Computed values

Within HSE03, Ca2RuPtO6 in C2/m is found to have a largest spin moment on one atom of 1.589 μB. La2NiSnO6 in P4/mmm (under 3 GPa pressure) was studied in LAK, where its largest spin moment on one atom equals 1.701 μB.